First-principles data

compound	symmetry	case	functional	remark	result
a free-standing (011) film of 8 cation layers cut from polar orthorhombic (Pca21) HfO2	-	polar axis c, with 3 × (O replaced by 2 F) on each face per 37 Å² cell	r²SCAN+rVV10	not checked against measurements	mean bond length of F bound to 1 cation (at the polarization's positive face) 1.88 Å; mean Bader charge of F bound to 1 cation (at the polarization's positive face) -0.66 e; mean bond length of F bound to 2 cations (at the polarization's positive face) 2.16 Å; mean Bader charge of F bound to 2 cations (at the polarization's positive face) -0.76 e; mean bond length of F bound to 3 cations (at the polarization's positive face) 2.25 Å; mean Bader charge of F bound to 3 cations (at the polarization's positive face) -0.77 e
otherwise clean Si(001) surface in its 2×1 reconstruction under +3.0% in-plane strain	-	reaction SiH2* → SiH* + H* (decomposition of an adsorbed fragment; the group's H moves to a surface Si atom that is bonded to its site) bridging neighbouring atoms of two dimers in one row (Si and Si), 2.51 nm² cell	HSE06-D3(BJ)//r²SCAN+rVV10	not checked against measurements; a bare dimer is flat rather than buckled in some state; a structure isn't fully relaxed; its electronic state is in doubt; on this stretched face a flat dimer may be lower; the reference surface isn't in its lowest form	reaction energy (to the product, at the best site found) -0.20 eV
non-crystalline In-Zn oxide of metal composition In:Zn = 1:1	-	Zn atom (bonded to 4 O at 1.95 to 2.27 Å), defect-free, quenched sample 4	r²SCAN with semicore states	such values missed their lab check; a learned potential made the glass	quadrupole coupling C_Q of ⁶⁷Zn 28.2 MHz
Al_Hf–V_O complex at the head-to-tail 90° (011) domain wall in orthorhombic Pca21 Hf0.5Zr0.5O2	-	a twin that exchanges b and c, by the operation (a,c,b), cations ordered in planes that alternate along a, charge +1, defect at (0, 0, 0) and (0.25, -0.25, -0.25) of the non-polar parent's cell, 3-fold O site, one defect per 75 Å² of wall, wall moving with oxygen staying in its cation tetrahedron	r²SCAN on r²SCAN+rVV10 geometries	not checked against measurements; the periodic cell distorts the wall's potential step; the wall slides freely from some places; only estimated from the clean wall's barrier; uncorrected for its images' field, which can attract the wall	highest overall climb for the wall to pass the defect (easier direction) 0.829 eV; highest overall climb for the wall to pass the defect (harder direction) 0.829 eV
hydroxyl-covered (0001) face of alpha-Al2O3 bearing 15.3 bridged OH groups per square nanometre	-	Cl atom (in AlCl; bonded to Al) of the adsorbed product of the step O-H* + O-AlMeCl* → (O)2AlCl* + CH4 (earlier: AlMe2Cl monomer binds at O-H and loses Me as CH4), coverage 0.73 per nm²	r²SCAN ΔSCF on r²SCAN+rVV10 geometries	its lab check passed, but had no case like this; the product may have lower forms	core-level Cl 2p3/2 binding energy (from the vacuum level of the adsorbate-free surface, calibrated to one measured line) 203.22 eV
melt-quenched amorphous InGaZnO4 (quench rate 270 K/ps)	-	O atom (bonded to 1 In and 3 Zn; 3.93 Å from the defect) at interstitial H (charge -1; as a hydroxyl; nearest metals Ga at 2.3 Å, Ga at 2.3 Å, Zn at 2.4 Å, Zn at 2.5 Å and In at 3.2 Å)	r2SCAN	not checked against measurements; a learned potential made the glass; metals trap two of the electrons, and in HSE06 such forms are almost never as stable as charge +1; includes a lasting rearrangement of the glass; without the cell's charged background, about 0.2 eV higher per unit of positive charge; with the core hole its sign may differ	initial-state O 1s binding-energy shift (relative to its element's mean in the defect-free film) -0.05 eV; initial-state O 1s binding-energy shift (relative to the same atom without the defect) 0.28 eV
aqueous conversion of [Ni(C2H3O2)(OH)(H2O)4] (octahedral, triplet, ligand bound by 1 carboxyl O) to [Ni(C2H3O2)(OH)(H2O)3] (square pyramidal, triplet, ligand bound by 1 carboxyl O)	-	balanced by liquid water; ligand, in any protonation state: acetate	ωB97M-V/SMD//B3LYP-D4 with no outer waters	not checked against measurements	standard Gibbs energy change at 25 °C 13.1 kJ/mol
amorphous MoO3 surface bearing 4.1 OH groups per square nanometer, a model of the native oxide on Mo metal	-	reaction O-H* + Si(nPr)(OMe)3 → O-Si(nPr)(OMe)2* + MeOH (Si(nPr)(OMe)3 = trimethoxy(propyl)silane), 1.46 nm² cell	r²SCAN+rVV10	not checked against measurements; one patch of a glass that a learned potential made	reaction energy (from the separated reactants to the adsorbed products) -0.73 eV; reaction energy (from the separated reactants to the separated products) -0.41 eV; desorption energy of the gaseous product 0.32 eV
gaseous InOI	-	name: iodooxoindium	ωB97X-D3(BJ)	-	zero-point energy 0.081 eV
gaseous Mo(NMe2)4	-	name: tetrakis(dimethylamido)molybdenum	ωB97M-V//ωB97X-D3(BJ)	not checked against measurements; far from the other functionals	vertical ionization energy 5.42 eV
cyclo-CH2CH2CH2CH2CH adsorbed on the Si/Ti-terminated Ti5Si3(0001) surface	-	-	rev-vdW-DF2	the program warned about an electronic state	net Bader charge on the adsorbate -0.62 e; work function change on adsorption (one adsorbate per 1.44 nm²) -0.61 eV; highest harmonic wavenumber of the adsorbate 3008 cm-1
an isolated pair of neutral C and Ir atoms	-	lowest electronic state found, the interaction energy over the bare nuclei's repulsion	scalar-relativistic r²SCAN	not checked against measurements	screening function (0.2 Å apart) 0.219; screening function (0.25 Å apart) 0.168; screening function (0.3 Å apart) 0.132; screening function (0.35 Å apart) 0.103; screening function (0.4 Å apart) 0.0818; screening function (0.45 Å apart) 0.0655
HfZrO4	P-1	Ga on Zr's site, an ordered alloy	r2SCAN	-	distance from the Ga atom to its nearest neighbour, O (charge -2) 1.91 Å; displacement of the Ga atom from the lattice site (charge -2) 0.28 Å; distance from the Ga atom to its nearest neighbour, O (charge -3) 2.09 Å; displacement of the Ga atom from the lattice site (charge -3) 0.15 Å
rutile TiO2	-	(111) film strained 50% of the way to the lattice of IrO2, space group C2/m, the ideal rutile cell's axes a ≤ b	LDA	the same calculation in PBEsol on the r2SCAN+rVV10 structure missed its lab check; its symmetry isn't settled	optical permittivity along a 7.44; optical permittivity along b 7.44; optical permittivity along c 8.80
α-cristobalite SiO2(101) with 4.9 single silanols per nm²	-	Hf atom (in H3HfO3; bonded to 3 O, and to 2 O of the surface) of the adsorbed product of the step O-HfCl(OH)2* + H2O → O-Hf(OH)3* + HCl (earlier: HfCl4 binds at O-H and loses Cl as HCl, then H2O replaces the grafted group's Cl with OH, releasing HCl (twice)), coverage 0.61 per nm²	r²SCAN ΔSCF on r²SCAN+rVV10 geometries	not checked against measurements; the product may have lower forms; less sure for a transition metal in a compound	core-level Hf 4f7/2 binding-energy shift (relative to Hf bonded to 4 Cl in gaseous HfCl4) -1.39 eV; initial-state part of the Hf 4f7/2 shift (relative to Hf bonded to 4 Cl in gaseous HfCl4) -1.30 eV; final-state (screening) part of the Hf 4f7/2 shift (relative to Hf bonded to 4 Cl in gaseous HfCl4) -0.09 eV
CaGaSn	P63/mmc	r2SCAN structure	LAK + Boltzmann transport with a constant mean free path	not checked against measurements	transverse orbital magnetoresistance Δρ/ρ (averaged over three axes, with field times mean free path at 100 T nm) 1.8 %; transverse orbital magnetoresistance Δρ/ρ (averaged over three axes, with field times mean free path at 1000 T nm) 93 %; longitudinal orbital magnetoresistance Δρ/ρ (averaged over three axes, with field times mean free path at 100 T nm) 0.43 %; longitudinal orbital magnetoresistance Δρ/ρ (averaged over three axes, with field times mean free path at 1000 T nm) 6.4 %
gas-phase dissociative ionization e⁻ + ZrCl(OMe)3 → ZrCl(OMe)2⁺ + OCH3 + 2 e⁻	-	-	B2GP-PLYP-D3(BJ)//ωB97X-D3(BJ)	not checked against measurements	thermochemical threshold energy at 0 K 11.39 eV
reaction 16/3 RuAl(s) + Ru(Me-amd)2(CO)2(g) → 2/3 Al2O3(s) + 4 AlN(s) + 19/3 Ru(s) + 11/2 C(s) + 9/2 CH4(g)	-	Me-amd: N,N'-dimethylacetamidinate	optB88-vdW//rev-vdW-DF2	this method missed its lab check, putting depositions too far uphill	electronic reaction energy -17.00 eV; reaction free energy with each gas at 1 bar (200 °C) -18.24 eV; reaction free energy with each gas at 1 bar (300 °C) -18.42 eV; reaction free energy with each gas at 1 bar (400 °C) -18.58 eV
bare W(110) slab	-	MoCl5 adsorbed on a full inhibitor layer of bis(dimethylamino)dimethylsilane (bound by SiMe2(NMe2)2 → SiC4H12N* + C2H6N*; 1.3 per nm²), 1.48 nm² cell	transition-state theory on optB88-vdW//r²SCAN+rVV10	not checked against measurements; the adsorbed precursor is ionized, so this holds only at about one per cell; with estimated vibrations	Arrhenius activation energy of molecular desorption (400 °C) 1.70 eV; log10 of the rate constant of molecular desorption in s⁻¹ (250 °C) 0.4; log10 of the rate constant of molecular desorption in s⁻¹ (400 °C) 4.1; log10 of the rate constant of molecular desorption in s⁻¹ (550 °C) 6.4
Bi⁺ + SH⁻ ion-pair channel in electron collisions with gas-phase Bi(SH)	-	-	r²SCAN-D4//ωB97X-D3(BJ)	not checked against measurements; an atom's spin-orbit lowering may be too small	thermochemical threshold energy at 0 K 7.58 eV
monoclinic ZrO2	P21/c	pair made of a N atom occupying an O lattice site and a H interstitial, charge 0, at a 3-fold site of O, C1 symmetry, local vibrational mode: the highest of 2, mainly a stretch of N-H	r2SCAN	-	harmonic wavenumber 3383 cm-1; harmonic wavenumber (D in place of the defect's H) 2465 cm-1; harmonic wavenumber (¹⁵N in place of ¹⁴N at the defect's N) 3376 cm-1
loss of one H atom from adsorbed RuHF4 to the Ru(0001) surface, leaving RuF4* and H*	-	-	optB88-vdW//rev-vdW-DF2	this method puts whole depositions too far uphill	reaction energy (each species adsorbed separately) -0.43 eV
single Ru adatom on the Ta(110) surface alloy with 25 at.% In in the outermost layer	-	-	r²SCAN+rVV10	not checked against measurements; the added element's arrangement is assumed	hopping diffusion barrier in the easiest direction 1.892 eV; barrier for exchange with a surface atom 1.553 eV
loss of one H atom from adsorbed CH3N(CH2)CHC(CH2)O to the Cu(111) surface, leaving CH2N(CH2)CHC(CH2)O* and H*	-	-	optB88-vdW//rev-vdW-DF2	the same calculation in rev-vdW-DF2 missed its lab check	activation barrier from the adsorbed reactant 1.10 eV
an isolated pair of neutral C and Nb atoms	-	lowest electronic state found, head-on collision, by centre-of-mass energy	scalar-relativistic ωB97M-V	not checked against measurements	distance of closest approach (at 1 eV) 1.287 Å; distance of closest approach (at 3 eV) 1.248 Å; distance of closest approach (at 10 eV) 1.153 Å; distance of closest approach (at 30 eV) 1.011 Å; distance of closest approach (at 100 eV) 0.808 Å; distance of closest approach (at 300 eV) 0.605 Å
abstraction MoO2F2(g) + CH3(g) → MoO2F(g) + CH3F(g)	-	-	CCSD(T)//ωB97X-D3(BJ)	the same calculation in ωB97M-V missed its lab check on transition metals' reaction enthalpies	reaction enthalpy at 298 K 84.9 kJ/mol
gas-phase dissociative electron attachment e⁻ + tBuCHO → (CH3)2CCHO + CH3⁻	-	parent molecule: 2,2-dimethylpropanal	CCSD(T)//ωB97X-D3(BJ)	not checked against measurements	thermochemical threshold energy at 0 K 3.19 eV
TiN(001)/a-HfO2/TiN(001) MIM structure with 5.2 added oxygen atoms per nm²	-	O atom (bonded to 2 Hf at 1.96 to 1.97 Å with an angle of 132°; 0.8 Å from the defect's centre; 2.8 Å into the amorphous HfO2 from the electrode's outer plane) at an O vacancy (2.1 Å into the amorphous HfO2 from the electrode's outer plane) in a stack	LAK ΔSCF on r²SCAN geometries	atoms' shifts narrowly missed their lab check; one small model of the interface; the stack has a lower, rebuilt form; includes a wider rearrangement of the stack; atoms move off their sites; the oxide's binding energies are probably too high	core-level O 1s binding energy (from the Fermi level, calibrated to one measured line) 529.77 eV
gas-phase reaction Cr(C6H6)2 → Cr(C6H6) + C6H6	-	-	a collision-limit estimate on ωB97M-V//PBE0-D3(BJ)	not checked against measurements; unsure, as CCSD(T) disagrees	log10 of an upper bound on the high-pressure rate constant in s⁻¹ (200 °C) -4.0; log10 of an upper bound on the high-pressure rate constant in s⁻¹ (300 °C) 0.5; log10 of an upper bound on the high-pressure rate constant in s⁻¹ (400 °C) 3.7
gaseous Ir(CO)(PH3)	-	name: carbonyl(phosphine)iridium	r²SCAN-D4//ωB97X-D3(BJ)	not checked against measurements; includes a large, rough spin-orbit shift	adiabatic ionization energy 7.62 eV; vertical electron affinity 0.83 eV; adiabatic electron affinity 1.38 eV
amorphous multicomponent oxide with In, Ga and Zn cations in a mole ratio of 10:1:1	-	O atom (bonded to 4 In; 2.94 Å from the defect) at an O vacancy holding one H (charge -1; as H on metal; the missing O was bonded to 3 In; nearest metals In at 2.1 Å, In at 2.2 Å, In at 2.4 Å, Ga at 2.9 Å and In at 3.5 Å)	r2SCAN	not checked against measurements; a learned potential made the glass; it may ionize in a larger cell; metals trap two of the electrons, and in HSE06 such forms are almost never as stable as charge +1; includes a lasting rearrangement of the glass; without the cell's charged background, about 0.2 eV higher per unit of positive charge; with the core hole its sign may differ	initial-state O 1s binding-energy shift (relative to its element's mean in the defect-free film) 0.05 eV; initial-state O 1s binding-energy shift (relative to the same atom without the defect) 0.10 eV
gas-phase dissociative electron attachment e⁻ + SiPh(OMe)2 → SiPh(OMe) + OCH3⁻	-	-	ωB97M-V//ωB97X-D3(BJ)	not checked against measurements	thermochemical threshold energy at 0 K 1.58 eV